r2SCAN+U predicts that Co1 Ni2 O8 P2 (#4) (for T = 600 K) has a phonon frequency below which 50% of the heat is carried for a grain size of 100 nm of 76 cm^-1 and a phonon frequency below which 90% of the heat is carried for a grain size of 100 nm of 176 cm^-1. DFT-r2SCAN gives B5 H2 In1 O10 (#5) (for T = 300 K) a phonon frequency below which 50% of the heat is carried for a grain size of 100 nm of 129 cm^-1 and a phonon frequency below which 90% of the heat is carried for a grain size of 100 nm of 380 cm^-1.